tetragonal Hf2TaNi (110) (P4/mmm) (slab thickness = 13.2 Å) was studied in rev-vdW-DF2, where its work function equals 4.3 eV.

Within LDA, orthorhombic Nb5Ru6Pd (001) (Immm) (slab thickness = 12.7 Å) is found to have a density of states within about 0.2 eV of the Fermi level of 0.778 states/eV per atom.